Calculated properties

According to r²SCAN, tetragonal Al$_2$WO$_6$ (space group P4$_2$/mnm) has a shear modulus G of 144 GPa and a Young's modulus of 361 GPa.

At the r²SCAN level, orthorhombic Ni$_3$Cd$_2$Sn (space group Fmm2) shows a magnetic moment per atom of 0.0 μB/atom.

At the r2SCAN+rVV10 level, orthorhombic Sr$_3$PtSe$_2$ (space group Cmcm) shows a formation energy from the elements of -1.8 eV atom⁻¹.

According to r²SCAN, CsLaIr4Si4 (space group P4/nmm) has a compression modulus of 69 GPa.